HfCoSi [F-43m, cubic], on the lattice of VCoSi / WC (remark: doubtful) / magnetic moment: 0.00 μB/atom